First-principles data

formula & space group & case & theory & mean nearest-neighbour distance [Å] & mean radius of the first coordination shell around the chlorine site [Å] \\
\hline
K2SnCl6 & P4/mnc & on the lattice of K2SnBr6 & DFT (PBE) & 2.689 & 2.484 \\